First-principles data

compound, symmetry, functional, cohesive energy missed by the RPA [eV per atom]
B4O5S, C2, derived from diffusion Monte Carlo on cohesion (with LDA's fixed nodes) and from the RPA on formation and cohesion (on r2SCAN's orbitals), 0.41